Calculated properties

Crystal; System; Functional; NQCC of ¹¹⁵In [MHz]; Nuclear quadrupole coupling asymmetry η; net spin within the atom's Voronoi cell [electrons]; l = 0 projected spin population in the atom's PAW sphere [electrons]; Spin-up minus spin-down p occupation in the atom's PAW sphere [electrons]; d contribution to the site's PAW-sphere spin magnetisation [electrons]
bixbyite In2O3; In-site Mg neighboring the In vacancy, charge 0, spin 1, on the In site with 6 O at a mean 2.18 Å and the In site with 6 O at a mean 2.19 Å, about C1 symmetry, nucleus: In with 5 O at 2.09 to 2.16 Å, 3.71 Å from the atom with the most spin; HSE06; 257; 0.14; 0.002; -0.001; -0.001; 0.001